thermal ALD of Cu on Cu(111) from Cu(hfac)(vtms), then O3, then H2, doses: 10 Pa for 2 s then 100 Pa for 10 s then 100 Pa for 10 s, with 5 s purges, hfac: hexafluoroacetylacetonate, vtms: vinyltrimethylsilane, SiC5H12 / a mean-field microkinetic model on rev-vdW-DF2 (worse than guessing on published processes) (remark: this model missed its lab check; a ligand's loss in the gas isn't simulated, so a lack of growth or a window may be false; the model has no sink for the precursor's carbon, so any that stays limits growth; saturation is unsure, as dense layers rebuild the surface; self-limited growth, with solid C favoured) / net growth per cycle (GPC) of Cu at 200 °C 2.3 atoms/nm²